| Crystal | Space group | Method | Bulk modulus [GPa] |
|---|---|---|---|
| tetragonal Cu₂Ta₃ | I4/mmm | EAM (force field) | 127 |
| rhombohedral Te₃Se₅O₁₈ | R3 | MACE-MPA-0+D3(BJ) (machine-learned potential) | 44 |
| TaRhPtMn | I-4m2 | MACE-MPA-0 (machine-learned potential) | 207 |
| orthorhombic Co₂AuAgSr₂Si₄ | C222 | GGA-PBEsol | 99 |